Calculations on Ba4Mg3ZnGe4 (No. 121) with SevenNet-l3i5 (machine-learned potential) yield a transverse speed of sound in a polycrystal of 1.774 km/s and an elastic Debye temperature of 190.4 K.

With PET-OMat-S (machine-learned potential), we obtain for Ti6LiZn2Sn3 (No. 12) a transverse speed of sound in a polycrystal of 2.930 km/s and an elastic Debye temperature of 375.0 K.

Calculations on Nb8Ta3W (C2/m) with SevenNet-l3i5 (machine-learned potential) yield a transverse speed of sound in a polycrystal of 1.389 km/s and an elastic Debye temperature of 178.9 K.

With LDA, we obtain for rock-salt caesium iodide a transverse speed of sound in a polycrystal of 1.112 km/s and an elastic Debye temperature of 99.67 K. Experimentally, CsI (CsCl type, Pm-3m) has a transverse speed of sound of 1.276 km/s (286 K, Hill average from single-crystal constants, ultrasonic pulse) and a Debye temperature of 127 K (298 K).

With PET-OMAD-S (machine-learned potential), we obtain for Y3ScAg4 (No. 229) a transverse speed of sound in a polycrystal of 1.995 km/s and an elastic Debye temperature of 237.3 K.

With HSE, we obtain for ZrAgPdAu (No. 47) a transverse speed of sound in a polycrystal of 1.555 km/s and an elastic Debye temperature of 199.8 K.

Calculations on FeRu3Si4 (No. 229) with GGA-PBEsol yield a transverse speed of sound in a polycrystal of 3.770 km/s and an elastic Debye temperature of 550.0 K.

Calculations on Rb3AlGa2O6 (No. 12) with GGA-PBEsol yield a transverse speed of sound in a polycrystal of 3.314 km/s and an elastic Debye temperature of 471.3 K.

Calculations on MgGaInSe2Te2 (C2) with GGA-PBEsol yield a transverse speed of sound in a polycrystal of 1.767 km/s and an elastic Debye temperature of 189.7 K.

With PET-MAD-S 1.6 (machine-learned potential), we obtain for Rb3Sc3TeSe5 (No. 8) a transverse speed of sound in a polycrystal of 2.436 km/s and an elastic Debye temperature of 262.5 K.

Calculations on Ga2AlB3N2P4 (Cm) with r²SCAN yield a transverse speed of sound in a polycrystal of 5.252 km/s and an elastic Debye temperature of 731.9 K.

Calculations on Li2Ca2Br5Cl (P1) with SevenNet-0 (machine-learned potential) yield a transverse speed of sound in a polycrystal of 1.625 km/s and an elastic Debye temperature of 177.1 K.

With GGA-PBEsol, we obtain for Cd3PbS4 (Pm-3m) a transverse speed of sound in a polycrystal of 2.234 km/s and an elastic Debye temperature of 268.9 K.

With HSE, we obtain for NbRuNiCu (No. 47) a transverse speed of sound in a polycrystal of 3.219 km/s and an elastic Debye temperature of 454.0 K.

With GGA-PBEsol, we obtain for Cu2Ga2SeSTe2 (C2) a transverse speed of sound in a polycrystal of 2.260 km/s and an elastic Debye temperature of 263.9 K.

Calculations on HfV2Al3In (No. 42) with PET-OMat-S (machine-learned potential) yield a transverse speed of sound in a polycrystal of 3.246 km/s and an elastic Debye temperature of 419.3 K.